[r2SCAN+U+rVV10] LiNiCl4 [P-1]: conduction-band effective mass = 2.70 m0
[r2SCAN+rVV10] NpPrO2I2 [P4mm, #99]: conduction-band effective mass = 10.00 m0
[r2SCAN+rVV10] C6H24F2N12O10P2 [P1]: conduction-band effective mass = 14.00 m0
[r2SCAN+rVV10] C11H14N3O5P [P-1]: conduction-band effective mass = 29.00 m0
[r2SCAN+U] VGaLiO4 [C2/m, #12]: conduction-band effective mass = 3.30 m0
[HSE06] VO2(B): conduction-band effective mass = 1.60 m0
[r2SCAN+rVV10] (H3O)Cl·H2O [P21/c, #14]: conduction-band effective mass = 0.44 m0
[r2SCAN+U] Ni4ZnO5 [C2/m, #12]: conduction-band effective mass = 0.31 m0
[r2SCAN] CaScPuO6 [P-31c]: conduction-band effective mass = 20.00 m0
[r2SCAN] CuY2Ge4O12 [P-1, #2]: conduction-band effective mass = 8.30 m0
[r2SCAN] V2CuO6 [P-1, #2]: conduction-band effective mass = 5.80 m0
[r2SCAN+rVV10] C6H18N16O6 [P-1, #2]: conduction-band effective mass = 4.90 m0
[r2SCAN+rVV10] CaPbSn2Cl8 [P-1]: conduction-band effective mass = 1.20 m0
[r2SCAN+rVV10] C12H18IN [P21]: conduction-band effective mass = 6.70 m0
[r2SCAN+rVV10] TmHo2Cs3Te6 [C2/m, #12]: conduction-band effective mass = 0.44 m0
[r2SCAN] Pu3CdRb4O12 [Im-3m, #229]: conduction-band effective mass = 3.90 m0